Task: estimate the DFT (r2SCAN) result for Au<sub>2</sub>Co<sub>2</sub>TeO<sub>6</sub> [No. 12] (+1.5% biaxial strain parallel to (010)).
Answer: longest distance from Te to its first shell of neighbours 1.986 Å and strain normal to the (010) plane -1.090 %

Q: What does DFT-PBEsol give for Au6Ni5 [Immm] (remark: doubtful: it relaxed to a cell whose proportions differ from the given one's by over 8%)?
A: The magnetic moment is 0.12 μB per atom.